Simulation summary

1. Sr2CaSbBr3 [P4/mmm], neutral Ca vacancy, 28-atom cell: r²SCAN average outward displacement of the defect's nearest neighbors 0.201 Å, largest atomic shift in the host crystal 0.286 Å
2. Sn4PdRhCa2 [Amm2], point defect Sn_Pd^0, 32-atom supercell: r²SCAN average outward displacement of the defect's nearest neighbors 0.161 Å, largest atomic shift in the host crystal 0.246 Å
3. NaHCN2 [Pbcm], point defect V_N^0 (3-fold site), 40-atom supercell: HSE average outward displacement of the defect's nearest neighbors -0.212 Å, largest atomic shift in the host crystal 1.098 Å
4. Ga6Ni4Y [P-6m2], point defect Ni_Ga^0 (12-fold site), 33-atom supercell: r²SCAN average outward displacement of the defect's nearest neighbors -0.044 Å, largest atomic shift in the host crystal 0.108 Å
5. Sc5GaN6 [Pmmm], neutral Sc vacancy (site 1 of 3), 48-atom cell: r²SCAN average outward displacement of the defect's nearest neighbors 0.146 Å, largest atomic shift in the host crystal 0.169 Å
6. Ni5TiSi [P4/mmm], point defect Ni_Ti^0, 28-atom supercell: r²SCAN average outward displacement of the defect's nearest neighbors -0.026 Å, largest atomic shift in the host crystal 0.038 Å
7. WNbS4 [R3m], point defect V_S^0 (site 7 of 8), 36-atom supercell: r2SCAN+D3(BJ) average outward displacement of the defect's nearest neighbors -0.001 Å, largest atomic shift in the host crystal 0.049 Å
8. InCu4La [F-43m], point defect V_Cu^0, 24-atom supercell: r²SCAN average outward displacement of the defect's nearest neighbors 0.075 Å, largest atomic shift in the host crystal 0.152 Å
9. TiZrMgO5 [Cm], point defect V_O^0 (site 5 of 10), 48-atom supercell: HSE average outward displacement of the defect's nearest neighbors 0.044 Å, largest atomic shift in the host crystal 0.079 Å
10. Al2GaAs3 [Pm], point defect V_As^0 (site 1 of 6), 24-atom supercell: r²SCAN average outward displacement of the defect's nearest neighbors -0.134 Å, largest atomic shift in the host crystal 0.400 Å
11. La3N2S [P-3m1], neutral S vacancy, 24-atom cell: r²SCAN average outward displacement of the defect's nearest neighbors -0.002 Å, largest atomic shift in the host crystal 0.080 Å
12. ThCaRb2Se4 [P2/m], point defect V_Th^0, 32-atom supercell: r²SCAN average outward displacement of the defect's nearest neighbors 0.096 Å, largest atomic shift in the host crystal 0.214 Å